{"formula": "initially clean Ir(111) after adsorption of 11.8 F atoms per nm²", "case": "0.76 nm² slab cell", "xc": "r2SCAN+rVV10", "remark": "from a provisional projection", "baseline mean ICOHP per surviving Ir–Ir back bond, prior to modification, surface Ir that goes on to bond 1 added F [eV]": -1.53, "average back-bond ICOHP to Ir after surface modification (unbroken bonds, surface Ir with 1 added F) [eV]": -1.45}